CCSD(T)//ωB97X-D3(BJ) run on the gas-phase dissociative ionization e⁻ + HfCl2(OMe) → HfCl(OMe) + Cl⁺ + 2 e⁻ (remark: not checked against measurements; the spin-orbit correction may lower a closed shell slightly too much) finished: thermodynamic energy threshold E_thr at 0 K = 17.88 eV
HSE06//r²SCAN+rVV10 run on HF/MgO(100) (11.4 molecules nm⁻² adsorbed on the clean surface), cell area 1.41 nm² (remark: a rebuilt layer, which a real surface needn't reach) finished: surface-modification-induced change in vacuum level relative to the electrostatic potential at the slab center = 0.17 eV
vdW-DF2 run on Al(CH3)3 adsorbed on the bare Ni(111) surface, molecular adsorbate, areal density 1.20 nm⁻² (remark: the same calculation in r2SCAN+rVV10 missed its lab check; counts from the monomer, though the vapour can be largely dimers; at best metastable, as a reacted form is lower in r2SCAN+rVV10) finished: adsorption energy, defined as E(adsorbate/surface) − E(surface) − E(free adsorbate) = -0.57 eV
PBEsol on r²SCAN geometries run on La_i in a-SiN:H ([H] = 20 at.%), EF halfway between the valence and conduction band edges (remark: not checked against measurements; the glass is a bond-switching model; the guest binds to a flaw of the glass in some cells; this method may prefer other sites) finished: ground-state charge state = 1 e
RPBE run on Cl at the (11-22)[1-100] symmetric tilt grain boundary in hcp Ru, one solute atom per 0.95 nm² (remark: the same calculation in r2SCAN missed its lab check) finished: E_seg,min (from a bulk Ru substitutional site, negative if bound) = -0.81 eV
HSE06 hybrid DFT run on O vacancy with added F near the amorphous HfO2/amorphous InGa3Zn2O8 interface, distance from interface 2 into the amorphous HfO2: 0.1 Å (remark: one site in one model; the defect moves or rebonds away from this site; a lower structure may be missing; not checked against measurements) finished: E_bind (> 0 if bound) relative to interstitial F 4.0 Å into amorphous HfO2, EF at VBM (a-InGa3Zn2O8) = -2.05 eV, F dissociation energy to interstitial F 4.0 Å into a-HfO2, EF at mid-gap of a-InGa3Zn2O8 = 0.17 eV, Eb(F) referenced to F interstitial 4.0 Å inside a-HfO2, bound > 0, EF = EC of a-InGa3Zn2O8 = 0.17 eV
r²SCAN+rVV10 run on Mo(110), with half a layer of O in threefold hollows (2×1), etch step HBr(g) → Br (on 3 Mo) + H (on 1 O) (HBr splitting its H-Br bond, starting over Mo and O), cell area 1.12 nm² (remark: not checked against measurements; no saddle was found; the barrier from the intact adsorbed state is unknown) finished: barrier height measured from the initial state of the reaction path = 0.00 eV
r²SCAN on r²SCAN+rVV10 geometries run on H-containing amorphous SiOCN (11 at.% H, simulated as Si40O40N18C10H14), reaction Si-N + NH3 → Si-NH2 + H-N of one molecule with one Si-N bond, avg. over 3 typical bond sites (remark: the same calculation in r2SCAN+rVV10 missed its lab check on reaction energies; the glass is a bond-switching model; at some sites the attacked bond doesn't fully break) finished: energy change on reaction, starting from the free gas and the gas-free glass (negative when favoured) = 1.71 eV
a collision-limit estimate on CCSD(T)//PBE0-D3(BJ) run on gas-phase reaction Si(NEt2)(OMe)3 → Si(OMe)3 + NEt2 (remark: not checked against measurements) finished: log10 of an upper bound on the high-pressure rate constant in s⁻¹ at 200 °C = -27.0, log10 of an upper bound on the high-pressure rate constant in s⁻¹ at 300 °C = -18.8, log10 of an upper bound on the high-pressure rate constant in s⁻¹ at 400 °C = -13.0
rev-vdW-DF2 run on CH3CHC(ads) → CH2CHC(ads) + H(ads) on hexagonal MoSi2(10-11) (Si termination) (remark: the surface itself rearranges) finished: C-H bond length in the transition state (breaking bond) = 1.53 Å, imaginary frequency of the transition state (magnitude, rigid slab) = 910 cm-1, net Bader charge of the adsorbate at the transition state = -1.83 e, ZPE(TS) − ZPE(reactant state) = -0.18 eV
rev-vdW-DF2//r²SCAN+rVV10 run on amorphous WO3 slab with a surface OH density of 4.1 per nm², modeling the native oxide on tungsten, reaction AcOH → OAc* + H* (by O-H scission; AcOH = acetic acid), supercell area of 1.46 nm² (remark: not checked against measurements; one patch of a glass that a learned potential made) finished: ΔE, separated reactants → adsorbed products = -0.74 eV
DFT (PBEsol) run on antipolar orthorhombic (Pbca) Hf0.5Zr0.5O2 doped with 6.25 cat.% Ge, Hf15Zr15Ge2O64 SQS supercell, one configuration, matched to the polar phase's (111) plane at +3% biaxial strain, own lowest-energy orientation (remark: not checked against measurements) finished: total energy referenced to the monoclinic film = 77.7 meV per formula unit
r²SCAN (VASP) run on AlN [F-43m], P substituting for N at an intrinsic stacking fault (ISF) on (111), 0 charge state, referenced to the corresponding site in the bulk (remark: not checked against measurements) finished: relative energy of the site in a hexagonally stacked layer 0.3 Å from the fault centre towards the anion-terminated face = 0.238 eV, relative energy of the site with local hexagonal stacking 2.2 Å from the fault midplane on the cation-face side = 0.138 eV, E_site (cubic stacking, 2.8 Å from the fault midplane toward the anion face) = 0.056 eV, site energy at 4.7 Å from the fault center toward the cation face (cubic stacking) = -0.039 eV, site energy at 12.3 Å from the fault center toward the cation face (cubic stacking) = 0.005 eV
r²SCAN+rVV10 run on Pb adatom on freestanding N-doped divacancy graphene with 4 N atoms substituted at the vacancy edge, at its adsorption site (remark: this method missed its lab check) finished: out-of-plane distance from the centre plane of the sheet = 1.42 Å
ωB97X-D3(BJ) run on gas-phase abstraction reaction of RhCl(PF3)2 with SiH3 to give Rh(PF3)2 and SiH3Cl finished: r(Rh–Cl) of the reacting bond in the first reactant = 2.26 Å, Mayer bond order of the reacting Rh-Cl bond in the first reactant = 0.86, first reactant's Hirshfeld charge on rhodium = 0.13 e
r²SCAN+rVV10 run on wurtzite-type GaN with neodymium substituted on 8.33% of the cation sites, zero stress, one Ga44Nd4N48 special quasirandom structure (SQS), single-domain (remark: this method missed its lab check) finished: d33 = 4.2 pm/V, d31 = -2.1 pm/V, d15 = -4.1 pm/V, film piezoelectric modulus d33,f under substrate clamping, along c = 2.85 pm/V